Calculated properties

| Crystal | Space group | Theory | Result |
|---|---|---|---|
| C18H13FO2 | P21 | r2SCAN+rVV10 | mean Bader atomic volume of carbon 10.4 Å^3; mean Bader atomic volume of hydrogen 6.0 Å^3; mean Bader atomic volume of oxygen 16.2 Å^3; mean Bader atomic volume of fluorine 16.8 Å^3 |
| cubic Ba3Ir4Ge4 | I-43m, cubic | r²SCAN | mean Bader atomic volume of barium 24.7 Å^3; mean Bader atomic volume of iridium 22.9 Å^3; mean Bader atomic volume of germanium 19.4 Å^3 |
| tetragonal La2Rh3AuGe4 | P-4m2, tetragonal | r²SCAN | mean Bader atomic volume of lanthanum 21.1 Å^3; mean Bader atomic volume of rhodium 20.2 Å^3; mean Bader atomic volume of gold 22.1 Å^3; mean Bader atomic volume of germanium 16.8 Å^3 |
| RbK5Bi2 | P3m1 | r2SCAN+rVV10 | mean Bader atomic volume of rubidium 36.2 Å^3; mean Bader atomic volume of potassium 28.7 Å^3; mean Bader atomic volume of bismuth 88.1 Å^3 |